Simulation summary

Task: estimate the PET-OMat-S (machine-learned potential) result for N1 W3 in #182.
Answer: cell volume per atom 13 Å³/atom